Calculated properties

formula & space group & case & theory & lattice strain Δd/d_0 of the (001) planes [%] \\
\hline
tetragonal Co2HfSi2 & I4/mmm & (001) in-plane biaxial strain of +1.2% & PBEsol & -0.987 \\